1. L10 PtZn: DFT (r2SCAN) shear modulus 72 GPa, Young's modulus 193 GPa